Calculations on the reaction C4H11O3Si* + H* → C4H10 + H2O3Si* at a full inhibitor layer of butyltrihydroxysilane (bound by Si(nBu)(OH)3 + OH* → SiC4H11O3* + H2O; 4.2 per nm²) on amorphous HfO2 with 6.7 OH per nm² (1.19 nm² cell) with r2SCAN+rVV10 (remark: this method missed its lab check on layers' densities and losses; one patch of a glass that a learned potential made; other bonds change too) yield a reaction energy to the adsorbed products of 0.30 eV, an overall reaction energy to the desorbed, non-interacting products of 0.47 eV and an E_des of the gaseous product of 0.17 eV.
Calculations on bis(cyclopentadienyl)cobalt adsorbed on a full inhibitor layer of acetylacetone (enol) (bound by Hacac → C5H7O2* + ½ H2; 2.5 per nm²) on clean ruthenium (0001) surface (A = 1.57 nm² per cell) with r2SCAN+rVV10 (remark: not checked against measurements) yield an adsorption energy for molecular (undissociated) adsorption, negative if favourable of -0.89 eV.
With transition-state theory on optB88-vdW//r2SCAN+rVV10, we obtain for HfCl4 adsorbed on a full inhibitor layer of aniline (bound by aniline → C6H6N* + ½ H2; 2.7 per nm²), less one molecule per cell, on bare W(110) (1.48 nm² cell, gas at 10 Pa) (remark: not checked against measurements; with estimated vibrations) a base-10 logarithm of the equilibrium fractional coverage of the intact adsorbate at 250 °C, without reactions of 0.0.
Calculations on (cyclopentadienyl)tris(dimethylamido)zirconium adsorbed on bare TiN(100) surface (A = 1.16 nm² per cell) with rev-vdW-DF2//r2SCAN+rVV10 (remark: not checked against measurements; crowded by its periodic images) yield an adsorption energy for molecular (undissociated) adsorption, negative if favourable of -1.95 eV.
Calculations on H2 adsorbed on a full inhibitor layer of butanoic acid (bound by nPrCOOH + OH* → C4H7O2* + H2O; 3.4 per nm²) on amorphous SiO2 with 4.1 OH per nm² (1.45 nm² cell, gas at 10 Pa) with transition-state theory on rev-vdW-DF2//r2SCAN+rVV10 (remark: r2SCAN+rVV10 missed its lab check on layers' densities and losses; one patch of a glass that a learned potential made; the slab has a lower form) yield a base-10 logarithm of the equilibrium fractional coverage of the intact adsorbate at 250 °C, without reactions of -7.3.
With transition-state theory on r2SCAN+rVV10, we obtain for the reaction [C6H5N]H* + HfCp(OMe)3 → [C6H5N]Hf(C5H5)(OMe)2* + MeOH (HfCp(OMe)3 = (cyclopentadienyl)trimethoxohafnium) at a full inhibitor layer of aniline (bound by aniline → C6H6N* + ½ H2; 5.4 per nm²), less one molecule per cell, on clean copper (111) surface (A = 1.48 nm², P = 10 Pa) (remark: not checked against measurements; with estimated vibrations) a log10 of the attempt frequency for reaction from the adsorbed state in s⁻¹ at 250 °C of 10.5 and a log10 of the forward rate constant from the adsorbed state (s⁻¹) at 250 °C of -14.1.